{"formula": "C7H5NTe5", "sg": "P-1, no. 2", "xc": "r²SCAN+D3(BJ)", "remark": "doubtful: the gap is so narrow that the bands may be inverted", "mean electron mass [m_e]": 1.11}
{"formula": "Eu2Pd2Al", "sg": "Fdd2, no. 43", "xc": "DFT (PBEsol)", "density [g/cm³]": 8.243, "mean distance to the nearest neighbour [Å]": 2.741, "lattice constant a [Å]": 9.948, "lattice constant b [Å]": 15.41, "lattice constant c [Å]": 5.715, "mean distance from the Eu site to its 15 nearest neighbours [Å]": 3.379}
{"formula": "LaAuGa2Al4", "sg": "P4/mmm, no. 123", "xc": "DFT (PBEsol)", "elastic constant C33 [GPa]": 149.7, "elastic constant C44 [GPa]": 62.68, "Poisson's ratio (Hill average)": 0.280, "longitudinal speed of sound in a polycrystal [km/s]": 4.916, "transverse speed of sound in a polycrystal [km/s]": 2.717, "elastic Debye temperature [K]": 337.2}
{"formula": "HfZr5GaSb2", "sg": "Amm2, no. 38", "case": "under biaxial strain of -3% in the (001) plane, other dimensions fixed", "xc": "vdW-DF3-opt1", "density of states within about 0.2 eV of the Fermi level [states/eV per atom]": 0.331}
{"formula": "Bi2GaSbTe6", "sg": "P1, no. 1", "xc": "r²SCAN+rVV10", "volume [Å³/atom]": 33.6}
{"formula": "TiMo2S2Se4", "sg": "P3m1, no. 156", "case": "-3% strain applied along the [1-100] axis", "xc": "r²SCAN+D3(BJ)", "volume [Å³/atom]": 20.1}
{"formula": "Ce2N2Cl5", "sg": "Cmmm, no. 65", "case": "at 1 gigapascals", "xc": "DFT (PBEsol)", "remark": "doubtful", "density of states within about 0.2 eV of the Fermi level [states/eV per atom]": 1.022}
{"formula": "ZnGeSe", "sg": "P3m1, no. 156", "xc": "DFT-LDA", "energy of formation [eV/atom]": -0.01}
{"formula": "NaFeSb2O6", "sg": "R3, no. 146", "xc": "v2-sregTM", "remark": "not the ground state", "largest spin moment on one atom [μB]": 3.984}
{"formula": "CaTiCl6", "sg": "R-3, no. 148", "xc": "DFT-LDA", "bulk modulus [GPa]": 36}
{"formula": "Rb2SrZn2S4", "sg": "C2/m, no. 12", "xc": "HSE06 hybrid DFT", "theoretical band gap [eV]": 3.36}
{"formula": "Mg8S5Se2Te", "sg": "P3m1", "xc": "DFT (PBEsol)", "volume [Å³/atom]": 24.6}